DFT results

With HISS, we obtain for interstitial H near the interface of amorphous La2O3 on amorphous SiO2 (1.6 Å into the amorphous La2O3 from interface 1, bonded to 1 La + 1 O at charge +1, bonded to 3 La at charge -1, Fermi level at the VBM of amorphous La2O3, against H2 molecules) (remark: one site in one model; not converged with the cell's size; its depth differs with its charge; not checked against measurements) a formation energy, charge state -1 of 4.14 eV.

With HSE06 hybrid DFT, we obtain for interstitial O near the interface of nitrided SiO2 on Si(110) (0.4 Å into the amorphous SiO2 from interface 2, bonded to 2 Si at charge 0, Fermi level at the VBM of Si, against O2 molecules) (remark: one site in one model; the defect moves or rebonds away from this site; not checked against measurements) a formation energy, charge state 0 of -3.83 eV.

Calculations on Co(CH3C(O)CC(CH3)O)(acac) adsorbed on Co/Si-terminated CoSi2(110) (acac: acetylacetonate) with r2SCAN+rVV10//rev-vdW-DF2 (remark: the same calculation in rev-vdW-DF2 missed its lab check) yield a formation energy (reference phases: Co(s), CH4(g), H2O(g), H2(g)) of 10.20 eV.

With optB88-vdW//rev-vdW-DF2, we obtain for AlH(N(CH3)2) adsorbed on Al/Cu-terminated η2-CuAl(001) (axes b < c < a) (remark: the same calculation in rev-vdW-DF2 missed its lab check) a formation energy (reference phases: Al(s), CH4(g), NH3(g), H2(g)) of -0.09 eV.